Computed values

r2SCAN gives As₂Rh₃Sr [Imma, no. 74] a spin polarization of the current (negative for minority spin) of 0.00 %, a smallest principal plasma frequency of 1.81 eV, a largest plasma energy ħω_p along any direction of 3.04 eV, a resistivity × mean free path (ρλ) of 24.3 10⁻¹⁶ Ω m², a ρλ figure of merit along the optimum axis of 18.3 10⁻¹⁶ Ω m² and a ρ0λ along the worst transport axis of 40.3 10⁻¹⁶ Ω m².
r2SCAN predicts that A15 IrTi₃ [Pm3̄n, no. 223] has a spin polarization of the current (negative for minority spin) of 9 %, a smallest principal plasma frequency of 3.23 eV, a largest plasma energy ħω_p along any direction of 3.23 eV, a resistivity × mean free path (ρλ) of 13.0 10⁻¹⁶ Ω m², a ρλ figure of merit along the optimum axis of 13.0 10⁻¹⁶ Ω m² and a ρ0λ along the worst transport axis of 13.0 10⁻¹⁶ Ω m².